First-principles data

According to HSE06, I-site Te in La$_{2}$GeI$_{2}$ in R-3m (Te doping level: 12.5%) (remark: doubtful) has a net magnetic moment of the simulation cell (spin only) of 0.000 μ_B and a largest atomic spin magnetic moment of 0.000 μ_B.
According to r2SCAN, a neutral Au-on-Pd antisite (site 2 of 4) in CrPd$_{9}$Au$_{2}$ in P4/mmm (supercell size: 24 atoms) (remark: not the ground state; doubtful) has a net magnetic moment of the simulation cell (spin only) of 6.883 μ_B.